Calculated properties

Compound & System & Method & Remark & Result \\
\hline
B-doped m-ZrO₂ (P21/c), 6.25 cat% B, with 1.56% compensating O vacancies & 0 GPa, Zr₃₀B₂O₆₃ quasirandom supercell, single configuration & r²SCAN & not checked against measurements & calculated band-gap energy (counting any defect levels) 4.17 eV \\
layered hexagonal GaN doped with 41.7 cat% Sc, held flat & film constrained in plane to the (0001) net of the wurtzite phase, equibiaxial strain 0%, alloy modeled by one Ga₂₈Sc₂₀N₄₈ SQS & HSE06 on r2SCAN+rVV10 geometries & this method missed its lab check & calculated band-gap energy (counting any defect levels) 3.01 eV \\
aluminum-doped Hf₀.₅Zr₀.₅O₂ in the polar Pca2_1 phase, Al on 6.25% of cation sites with compensating V_O on 1.56% of O sites & (111) epitaxial film, biaxial strain of +1%, alloy modelled by one Hf₁₅Zr₁₅Al₂O₆₃ SQS, spatially uniform switching where the spacer layers turn polar and the polar layers turn into spacers & HSE06 on r2SCAN+rVV10 geometries & the band's highest image may be no saddle; another path to the same state is lower & calculated band-gap energy (at the transition state) 5.15 eV \\
tetragonal (P42/nmc) ZrO2 with Sc on 6.25% of the cation sites and Nb on 6.25% of the cation sites & stress-free, one quasi-random Zr28Sc2Nb2O64 cell & HSE & not checked against measurements & calculated band-gap energy (counting any defect levels) 5.02 eV \\
layered hexagonal AlN (layers constrained to be planar) co-doped with 4.17% Ca on the cation sublattice and 4.17% O on the anion sublattice & 0 GPa, Al₄₆Ca₂N₄₆O₂ quasirandom supercell, single configuration & HSE06 on r2SCAN+rVV10 geometries & this method missed its lab check & calculated band-gap energy (counting any defect levels) 4.43 eV \\
rocksalt-structured Al₀.₈₃Sc₀.₁₇N with substitutional Y at a cation fraction of 16.7% & 0 GPa, Al₃₂Sc₈Y₈N₄₈ quasirandom supercell, single configuration & r2SCAN+rVV10 & the same calculation in HSE06 missed its lab check & calculated band-gap energy (counting any defect levels) 1.56 eV \\
(Y, Ce)-codoped ZrO₂ in the antipolar Pbca structure (12.5% and 6.25% cation substitution, respectively, with compensating vacancies at 3.12% of O sites) & 0 GPa, Zr₂₆Y₄Ce₂O₆₂ quasirandom supercell, single configuration & r²SCAN & not checked against measurements; the antipolar phase is strongly distorted & calculated band-gap energy (counting any defect levels) 2.11 eV \\
4-layer stack of BN in Ab Ba Ac Ca stacking & anion positions in capital letters, lowest atomic plane first & HSE06 on r2SCAN+rVV10 geometries & not checked against measurements & calculated band-gap energy 5.54 eV \\
wurtzite ZnO:Ge with 4.17% cation-site substitution and 4.17% of cation sites vacant for charge compensation & 0 GPa, Zn₄₄Ge₂O₄₈ quasirandom supercell, single configuration & HSE & this method missed its lab check & calculated band-gap energy (counting any defect levels) 2.29 eV \\
wurtzite GaN with substitutional Zn (4.17% of cations) and substitutional O (4.17% of anions) & zero stress, one Ga₄₆Zn₂N₄₆O₂ SQS supercell, best unconstrained minimum-energy path found for switching 48 f.u. & HSE06 on r2SCAN+rVV10 geometries & - & calculated band-gap energy (at the transition state) 2.91 eV \\
rutile TiO2 with 2 Hf for Ti in 8 formula units & one quasi-random cell, stress-free, space group P1 & DD-PBE0 on r2SCAN+rVV10 geometries & not checked against measurements & calculated band-gap energy 3.51 eV \\
silicon-doped HfO₂, antipolar orthorhombic phase (Pbca), dopant concentration 6.25% of cation sites & on a (111) polar-phase template at -3% epitaxial strain, in its own energetically favored orientation, one Hf₃₀Si₂O₆₄ quasirandom configuration & HSE06 on r2SCAN+rVV10 geometries & not checked against measurements & calculated band-gap energy (counting any defect levels) 5.67 eV \\